According to hybrid DFT (HSE06), the point defect Vac(Mo)^{0} in intermetallic Mo3Ni (Pm-3n) (32-atom cell) has an electronic DOS in a window of about ±0.4 eV centered on the Fermi energy of 0.761 states/eV per atom.
At the SOGGA11 level, intermetallic RuRh2Ga3 (P-3m1) shows an electronic DOS in a window of about ±0.4 eV centered on the Fermi energy of 0.258 states/eV per atom.
At the TM level, Hf substituting for Zr (11-fold site) in Zr6Bi2As (P31m) (1 in 18) shows an electronic DOS in a window of about ±0.4 eV centered on the Fermi energy of 0.838 states/eV per atom.
According to hybrid DFT (HSE06), Mg3TiNi4 (P4/mmm) has an electronic DOS in a window of about ±0.4 eV centered on the Fermi energy of 0.414 states/eV per atom.
At the r2SCAN+rVV10 level, a neutral Pd vacancy in 1T-PdSe2 (P-3m1) (27-atom cell) shows an electronic DOS in a window of about ±0.4 eV centered on the Fermi energy of 0.431 states/eV per atom.
At the r2SCAN+rVV10 level, the point defect Sn(Si) in CaCo2SiGe (I4mm) (1 in 5) shows an electronic DOS in a window of about ±0.4 eV centered on the Fermi energy of 0.464 states/eV per atom.
At the r2SCAN+D3(BJ) level, a neutral Se vacancy (site 2 of 9) in Pt5Se9Te (P3m1) (60-atom cell) shows an electronic DOS in a window of about ±0.4 eV centered on the Fermi energy of 0.253 states/eV per atom.
At the optB86b-vdW level, intermetallic ScPb (Pnma) shows an electronic DOS in a window of about ±0.4 eV centered on the Fermi energy of 0.711 states/eV per atom.
According to DFT (PBEsol), intermetallic NiPt3Ag5 (Imm2) has an electronic DOS in a window of about ±0.4 eV centered on the Fermi energy of 0.896 states/eV per atom and a mixing energy relative to Ni4Ag5 and Pt4Ag5 in the I4/mmm structure of -14.32 meV per atom.
According to hybrid DFT (HSE06), the point defect S(Se) in Cu2HgSnSe2Te2 (C2) (1 in 8) has an electronic DOS in a window of about ±0.4 eV centered on the Fermi energy of 0.037 states/eV per atom.
According to DFT (PBEsol), CaTaNi6 (P4/mmm) has an electronic DOS in a window of about ±0.4 eV centered on the Fermi energy of 0.878 states/eV per atom.
At the DFT (r2SCAN) level, SnGe13C2 (Cm) shows an electronic DOS in a window of about ±0.4 eV centered on the Fermi energy of 0.101 states/eV per atom.
At the MN15-L level, the point defect Pb(Si) (4-fold site) in Sr2MgPd4Si3 (strontium magnesium palladium silicide) (P-4m2) (1 in 12) shows an electronic DOS in a window of about ±0.4 eV centered on the Fermi energy of 0.490 states/eV per atom.
According to OFR2, the point defect Vac(Hf)^{0} in HfZrSe3Te (P-3m1) (36-atom cell) has an electronic DOS in a window of about ±0.4 eV centered on the Fermi energy of 0.369 states/eV per atom.
At the hybrid DFT (HSE06) level, the point defect La(Ca) in intermetallic Ca2Zn7Al (P-4m2) (1 in 8) shows an electronic DOS in a window of about ±0.4 eV centered on the Fermi energy of 0.374 states/eV per atom.
According to r2SCAN+rVV10, intermetallic RuCoCu2Al6 (P3m1) has an electronic DOS in a window of about ±0.4 eV centered on the Fermi energy of 0.374 states/eV per atom.
According to SOGGA, the point defect Zn(Pt) in intermetallic La4Pt (I4/m) (1 in 5) has an electronic DOS in a window of about ±0.4 eV centered on the Fermi energy of 1.243 states/eV per atom.
According to DFT (PBEsol), the point defect Mo(V) in Ti2V2GeSi (P4mm) (1 in 8) has an electronic DOS in a window of about ±0.4 eV centered on the Fermi energy of 0.585 states/eV per atom.
At the OFR2 level, the point defect Cl(C) (site 1 of 2) in Ti8C4N3O (R-3m) (1 in 8) shows an electronic DOS in a window of about ±0.4 eV centered on the Fermi energy of 0.375 states/eV per atom.
According to hybrid DFT (HSE06), Ca3Pd2Ga3Ge (P31m) has an electronic DOS in a window of about ±0.4 eV centered on the Fermi energy of 0.309 states/eV per atom.
According to DFT (PBEsol), CrCo4 (C2/m) (remark: doubtful: it relaxed to a cell whose proportions differ from the given one's by over 8%) has an electronic DOS in a window of about ±0.4 eV centered on the Fermi energy of 1.450 states/eV per atom, a near-E_F spin polarization of -19.11 % and a maximum spin magnetic moment on a single atom of 1.064 μ_B.
At the hybrid DFT (HSE06) level, the point defect Rh(Ni)^{0} (next to 4 Nb, 4 Ni and 4 Rh) in intermetallic Nb2Rh3Ni3 (Pmmm) (32-atom cell) shows an electronic DOS in a window of about ±0.4 eV centered on the Fermi energy of 0.442 states/eV per atom.
According to hybrid DFT (HSE06), Ca2Ir3NiGe4 (C222) has an electronic DOS in a window of about ±0.4 eV centered on the Fermi energy of 0.431 states/eV per atom.
According to r2SCAN+SOC, the point defect Ge(i)^{0} in SrRuGe3 (strontium ruthenium germanide) (P6_3/mmc) (30-atom cell) (remark: doubtful: the average over energy may be far from the value at the Fermi level itself, and can even change the other way) has an electronic DOS in a window of about ±0.4 eV centered on the Fermi energy of 0.220 states/eV per atom.
According to DFT-LDA, the point defect Zn(Au)^{0} (site 5 of 5) in intermetallic Au12AgZn3 (P4/mmm) (32-atom cell) has an electronic DOS in a window of about ±0.4 eV centered on the Fermi energy of 0.289 states/eV per atom.
At the DFT-LDA level, the point defect Se(B) in Pt3B (platinum boride) (P6_322) (1 in 6) shows an electronic DOS in a window of about ±0.4 eV centered on the Fermi energy of 0.505 states/eV per atom.
At the r2SCAN+SOC level, the point defect W(Pd) (4-fold site) in dipalladium silicide (P31m) (1 in 18) shows an electronic DOS in a window of about ±0.4 eV centered on the Fermi energy of 0.328 states/eV per atom.
At the OFR2 level, the point defect S(P) in BaPdP (barium palladium phosphide) (P2_13) (1 in 16) shows an electronic DOS in a window of about ±0.4 eV centered on the Fermi energy of 0.434 states/eV per atom.
According to r2SCAN+D3(BJ)-ATM+SOC, the point defect Ga(Ir)^{0} in intermetallic La2Ir3Ga (R-3m) (24-atom cell) has an electronic DOS in a window of about ±0.4 eV centered on the Fermi energy of 0.534 states/eV per atom.
According to OFR2, the point defect Vac(Pt)^{0} in intermetallic Y5Co2Pt (Fmmm) (32-atom cell) has an electronic DOS in a window of about ±0.4 eV centered on the Fermi energy of 1.013 states/eV per atom.
At the DFT (r2SCAN) level, the point defect Nb(Mo) in intermetallic Ti2Mo2Rh (I4/mmm) (1 in 10) shows an electronic DOS in a window of about ±0.4 eV centered on the Fermi energy of 0.495 states/eV per atom.
At the DFT (PBEsol) level, the point defect N(O) in Cs3PtO4 (cesium platinum oxide) (I4/mmm) (1 in 16) shows an electronic DOS in a window of about ±0.4 eV centered on the Fermi energy of 0.874 states/eV per atom.